## KTlS2 [No. 122]
DFT-HSE06 results
E_form: -0.69 eV/atom